Crystal & Space group & Method & Result \\
\hline
Au2CdZn3AlGaS8 & P1, #1 & GGA-PBEsol & m_e* 0.15 m_e \\
Sc3GeTe2 & P-3m1, #164 & r²SCAN & density of states N(E) averaged over approximately E_F ± 0.2 eV 0.424 states/eV per atom; intraband plasma frequency ω_p (isotropic average) 3.563 eV; Drude plasma frequency for light polarized in the basal plane 3.617 eV; Drude plasma frequency for light polarized along c 3.451 eV; directionally averaged resistivity–mean free path product 21.33 10⁻¹⁶ Ω m²; (ρλ)_ab 20.78 10⁻¹⁶ Ω m² \\
Sc3GeS2 & P-3m1 & r²SCAN & bulk resistivity at room temperature 36.3 micro-ohm cm \\
Ca3Zr2TiN6 & C2/m, #12 & r²SCAN & softest optical mode frequency at q = 0 (negative if unstable) -83.32 cm^-1 \\